Simulation summary

CN [Pnnm], +2.4% equibiaxial strain in (010) | EV93 (remark: doubtful: the k-points may have missed a band edge, or a crossing of bands) | calculated band gap: 3.70 eV